Within hybrid DFT (HSE06), an AgCd₂AlO₄(100) slab [I4̄2m, no. 121] (t_film = 10.1 Å) is found to have an E_vac − E_VBM of 7.42 eV. Within BEEF-vdW, a CaNiO₃(112̄0) slab [R3̄c, no. 167] (t_film = 5.3 Å) is found to have a theoretical band gap Eg of 0.00 eV. Within mBEEF, an ordered K₀.₅Li₀.₅CuCl₂(001) slab [I222, no. 23] (t_film = 12.0 Å) (remark: doubtful: the result may owe much to the strain of another method's geometry) is found to have a theoretical band gap Eg of 2.81 eV. ZrAuCuNi₃ [R3m, no. 160] was studied in EAM (force field), where its polycrystalline shear wave velocity equals 2.275 km/s and its elastic-constant Debye temperature TD equals 319.9 K. Within hybrid DFT (HSE06), ordered In₀.₅Al₀.₅As₀.₂₅Sb₀.₇₅ [P1, no. 1] is found to have an a of 14.66 angstrom, a b-axis lattice constant of 4.399 angstrom, a cell length c of 7.639 angstrom, a mass per unit volume of 4.958 g/cm³, an average nearest-neighbor distance of 2.630 angstrom and a cell angle beta (conventional cell) of 100.1 degrees. Within hybrid DFT (HSE06), a Ca₂O₂Cl₃(010) slab [C2/m, no. 12] (t_film = 6.0 Å) is found to have a theoretical band gap Eg of 0.00 eV. Cs₂TaF₂Br₄ [C2/m, no. 12] was studied in DFT (r2SCAN), where its near-Fermi-level density of states (DOS, window half-width ≈ 0.4 eV) equals 0.300 states/eV per atom. a Rb₂PdH₄(100) slab [I4/mmm, no. 139] (t_film = 6.0 Å) was studied in r²SCAN+rVV10, where its E_vac − E_VBM equals 4.57 eV. a Ga₂AlAsTe₃(010) slab [Cm, no. 8] (t_film = 8.2 Å) was studied in HSE03, where its theoretical min. direct gap equals 1.741 eV. Ni₇Si [Fm3̄m, no. 225] was studied in DFT (PBEsol), where its near-Fermi-level density of states (DOS, window half-width ≈ 0.4 eV) equals 1.265 states/eV per atom, its spin polarization around the Fermi energy equals -34.30 % and its largest local spin magnetic moment μ_spin equals 0.528 μB. Within DFT (r2SCAN), a neutral Pd-on-Mg antisite in MgHfPd2 [P63/mmc] (32-atom cell, from the pure elements) is found to have an E_f of 0.14 eV. Within hybrid DFT (HSE06), ordered Hf₁.₅Zr₁.₅GaO [Cm, no. 8] is found to have a near-Fermi-level density of states (DOS, window half-width ≈ 0.4 eV) of 0.403 states/eV per atom and a mixing energy relative to Zr₃GaO and Hf₃GaO in the Cmcm structure of 2.184 meV atom⁻¹.